First-principles data

| compound | symmetry | system | method | remark | result |
|---|---|---|---|---|---|
| BN | F-43m | Hf on the B site (Hf_B) | HSE06 | - | minimum Hf–N interatomic distance in charge state +1 1.89 angstrom; off-center distance of the Hf dopant, charge state +1 0.03 angstrom; minimum Hf–N interatomic distance in charge state 0 1.87 angstrom; off-center distance of the Hf dopant, charge state 0 0.19 angstrom |
| β-Si₃N₄ | P6₃/m | Hf on the Si site (Hf_Si) | r2SCAN | - | minimum Hf–N interatomic distance in charge state 0 1.98 angstrom; off-center distance of the Hf dopant, charge state 0 0.15 angstrom; minimum Hf–N interatomic distance in charge state -1 2.00 angstrom; off-center distance of the Hf dopant, charge state -1 0.31 angstrom; minimum Hf–N interatomic distance in charge state -2 2.00 angstrom; off-center distance of the Hf dopant, charge state -2 0.32 angstrom |
| YAl₃N₄ | Cm | Hf on the Y site (Hf_Y), atomically ordered alloy | r2SCAN | this charge state isn't settled | minimum Hf–N interatomic distance in charge state 0 2.03 angstrom; off-center distance of the Hf dopant, charge state 0 0.13 angstrom |
| GaAl₇N₈ | Cm | Hf on the Al site (Hf_Al), ordered alloy, Wyckoff position 4b, coordinated by 4 N at an average distance of 1.89 Å | DD-RSH-CAM | - | minimum Hf–N interatomic distance in charge state +1 2.03 angstrom; off-center distance of the Hf dopant, charge state +1 0.07 angstrom; minimum Hf–N interatomic distance in charge state 0 2.03 angstrom; off-center distance of the Hf dopant, charge state 0 0.16 angstrom; minimum Hf–N interatomic distance in charge state -2 2.01 angstrom; off-center distance of the Hf dopant, charge state -2 0.39 angstrom |
| anosovite-type Ta₃N₅ | - | Hf on the Ta site (Hf_Ta), 4c Wyckoff site, 6 N neighbors, mean distance 2.08 Å | DD-RSH-CAM | - | minimum Hf–N interatomic distance in charge state +3 2.09 angstrom; off-center distance of the Hf dopant, charge state +3 0.16 angstrom; minimum Hf–N interatomic distance in charge state -1 2.12 angstrom; off-center distance of the Hf dopant, charge state -1 0.01 angstrom |